Formula; Case; Functional; Remark; Result
t-Hf₀.₅Zr₀.₅O₂:Ba (P42/nmc) with 3.12% Ba on the cation sublattice and 1.56% charge-compensating V_O on the O sublattice; epitaxially strained to the (001) plane of the polar phase at +1% biaxial strain, in its own lowest-energy orientation, single Zr₁₆Hf₁₅BaO₆₃ SQS; r2SCAN+rVV10; the tetragonal cell is distorted, and is tetragonal only on average; "effective coordination number of Ba 8.2; mean bond length of Ba 2.634 Å; effective coordination number of Hf 6.2; mean bond length of Hf 2.121 Å; effective coordination number of Zr 6.4; mean bond length of Zr 2.149 Å"
Ba-doped polar orthorhombic HfO₂ (Pca2₁) with Ba on 3.12% of cation sites and charge-compensating vacancies on 1.56% of O sites; (001)-oriented film at 0% biaxial strain, single Hf₃₁BaO₆₃ special quasirandom structure; r2SCAN+rVV10; -; "effective coordination number of Ba 6.9; mean bond length of Ba 2.590 Å; effective coordination number of Hf 6.7; mean bond length of Hf 2.129 Å; effective coordination number of O 3.3; mean bond length of O 2.129 Å"
Ba-doped polar orthorhombic ZrO₂ (Pca2₁) with Ba on 3.12% of cation sites and charge-compensating vacancies on 1.56% of O sites; epitaxially strained to the (111) plane of the polar phase at 0% biaxial strain, in its own lowest-energy orientation, single Zr₃₁BaO₆₃ SQS; r2SCAN+rVV10; -; "effective coordination number of Ba 7.0; mean bond length of Ba 2.600 Å; effective coordination number of Zr 6.6; mean bond length of Zr 2.143 Å; effective coordination number of O 3.3; mean bond length of O 2.143 Å"